Q: What does r²SCAN give for hexagonal In3PdRu2Sc3 in P-62m, #189?
A: The nearest neighbours (Pd–In) is 2.71 Å, the nearest neighbours (Ru–In) is 2.77 Å and the nearest neighbours (Sc–Ru) is 2.88 Å.

Task: estimate the r²SCAN result for iridium-193 Mössbauer spectra of monoclinic AuBa8Ir2 in C2/m, #12.
Answer: isomer shift against Ir metal (Ir) 3.10 mm/s

Task: estimate the r2SCAN+rVV10 shifted to the HSE06 gap result for tetragonal CdCsNaSe2 in I-4m2, #119.
Answer: calculated onset above band gap 0.10 eV, onset of direct absorption at 10 per μm 3.32 eV, direct absorption at 589 nm 0.00 per μm and efficiency of an ideal solar cell 0.5 μm thick by direct absorption 15.2 %

Q: What does r2SCAN+rVV10 give for Bi-2201 (Bi2CuO6Sr2) in Cccm, #66?
A: The magnetic moment is 0.00 μB per atom.

Q: What does r²SCAN give for rhombohedral NP3S4Sc8 in R-3m, #166?
A: The shear modulus is 77.8 GPa, the Young's modulus is 189 GPa, the Poisson ratio is 0.21, the density is 3.56 g/cm³, the hydrostatic bulk modulus is 109 GPa and the universal anisotropy index is 0.23.

Task: estimate the r²SCAN result for BaSc2Pd9 in R-3m.
Answer: states at the Fermi level 0.72 per eV per atom

Q: What does r²SCAN give for La2PtSn4 in Amm2?
A: The interband ε2 (3 eV) is 15 and the interband ε2 (5 eV) is 9.2.

Task: estimate the r²SCAN result for rhombohedral Al4C5Ta2 in R-3m, #166.
Answer: states at the Fermi level 0.13 per eV per atom

Q: What does r²SCAN give for cubic InMgZr6 in Pm-3, #200?
A: The volume is 22.6 Å³ per atom.

Task: estimate the r²SCAN result for orthorhombic AgAu3Cs4 in Pmm2, #25.
Answer: colour CIELAB (L*) 61, colour CIELAB (a*) 0.00, colour CIELAB (b*) -1 and colour CIELAB (C*) 1

Task: estimate the r2SCAN+rVV10 result for Cs3Hg2SnBr9 in P-3m1.
Answer: colour CIELAB (L*) 36, colour CIELAB (a*) -2, colour CIELAB (b*) -14 and colour CIELAB (C*) 14

Task: estimate the r2SCAN+rVV10 result for rhombohedral BBr12Y7 in R-3, #148.
Answer: field gradient Vzz (B) 0.10 ×10²¹ V/m², field gradient's asymmetry (B) 0.00, quadrupole coupling size (B) 0.098 MHz and highest NQR line (B) 0.049 MHz

Task: estimate the r2SCAN + spin-orbit coupling result for orthorhombic F5HfIn in Immm, #71.
Answer: valence spin splitting 0.00 meV, valence spin splitting coefficient α 0.00 eV Å, conduction spin splitting 0.00 meV and conduction spin splitting coefficient α 0.00 eV Å

Q: What does r²SCAN give for tetragonal AlRh2Sc3 in P4/mmm, #123?
A: The elastic constant (C11) is 168 GPa, the elastic constant (C12) is 106 GPa, the elastic constant (C13) is 91.3 GPa, the elastic constant (C33) is 143 GPa, the elastic constant (C44) is 62.7 GPa and the elastic constant (C66) is 70.5 GPa.

Task: estimate the r²SCAN result for ScIr4Zn8 in I4/mmm.
Answer: permittivity at 633 nm (ε1) -3.1 and permittivity at 633 nm (ε2) 7.6

Q: What does HSE06 give for orthorhombic Ca2Ni2Sn in Immm, #71?
A: The calculated band gap is 0.00 eV.

Task: estimate the r²SCAN result for cubic F6Fr3Ga in Fm-3m, #225.
Answer: nearest neighbours (Ga–F) 1.90 Å and nearest neighbours (Fr–F) 2.88 Å

Q: What does r²SCAN give for cubic CrH6NaRb2 in Fm-3m, #225?
A: The volume is 14.6 Å³ per atom.

Q: What does r²SCAN give for orthorhombic CsCu5S3 in Pmma, #51?
A: The field gradient Vzz (Cs) is 8.72 ×10²¹ V/m², the field gradient's asymmetry (Cs) is 0.12, the quadrupole coupling size (Cs) is 0.723 MHz and the highest NQR line (Cs) is 0.155 MHz.

Task: estimate the r²SCAN result for hexagonal CrRu3Sc2 in P63/mmc, #194.
Answer: magnetic moment 0.00 μB per atom

Task: estimate the r2SCAN+U shifted to the HSE06 gap result for monoclinic Ge2O11Rb3U2 in P21/c, #14.
Answer: refractive index at long wavelengths 1.75, electronic permittivity 3.06, refractive index at 589 nm 1.78, birefringence at long wavelengths 0.046, birefringence at 589 nm 0.054 and Abbe number 37

Task: estimate the r²SCAN result for Sc6Ni5Ge in Cmmm.
Answer: states at the Fermi level 0.68 per eV per atom

Task: estimate the r²SCAN result for ruthenium-99 Mössbauer spectra of monoclinic Co2RuSc8 in C2/m, #12.
Answer: isomer shift against Ru metal (Ru) 0.20 mm/s, quadrupole coupling (Ru) -0.43 mm/s, field gradient Vzz (Ru) -5.52 ×10²¹ V/m² and field gradient's asymmetry (Ru) 0.69

Task: estimate the r2SCAN+rVV10 result for triclinic C12H20N6O2 in P-1, #2.
Answer: bulk over shear modulus 2.16, longitudinal sound speed 3.78 km/s, transverse sound speed 2.02 km/s, mean sound speed 2.26 km/s, Debye temperature 335 K and minimum lattice thermal conductivity 1.1 W/(m K)

Q: What does r²SCAN give for tetragonal MgRh4Zn2Zr in P4/mmm, #123?
A: The colour CIELAB (L*) is 78, the colour CIELAB (a*) is 2, the colour CIELAB (b*) is 2 and the colour CIELAB (C*) is 3.

Task: estimate the r2SCAN+U result for La2MnCrO6 in P21/c.
Answer: electron mass (normal to the ab plane) 0.84 m_e, electron mass (along a) 1.5 m_e and electron mass (along b) 1.5 m_e

Q: What does r2SCAN+rVV10 give for KDySiSe4 in P21?
A: The electron mass (along b) is 0.61 m_e, the electron mass (at 3° from a) is 0.91 m_e and the electron mass (at 3° from the normal to the ab plane) is 17 m_e.

Q: What does r²SCAN give for orthorhombic Cu9Ga2Sc3 in Immm, #71?
A: The nearest neighbours (Cu–Cu) is 2.38 Å, the nearest neighbours (Cu–Ga) is 2.45 Å and the nearest neighbours (Sc–Cu) is 2.79 Å.

Q: What does r²SCAN give for hexagonal C2GeInTa4 in P-6m2, #187?
A: The states at Fermi level with spin-orbit coupling is 0.36 per eV per atom.

Q: What does r²SCAN give for orthorhombic La2RuSn4 in Amm2, #38?
A: The formation energy is -0.64 eV per atom.

Q: What does r²SCAN give for monoclinic Ca5O6Zn in C2/m, #12?
A: The field gradient Vzz (Zn) is -0.67 ×10²¹ V/m², the field gradient's asymmetry (Zn) is 0.29, the quadrupole coupling size (Zn) is 1.97 MHz and the highest NQR line (Zn) is 0.582 MHz.

Q: What does r²SCAN give for orthorhombic BaGe6Ru3 in Cmcm, #63?
A: The nearest neighbours (Ru–Ge) is 2.38 Å and the nearest neighbours (Ba–Ge) is 3.37 Å.